Rb5CuAs2 (space group R-3m) / GAM / volume 38.4 Å3/atom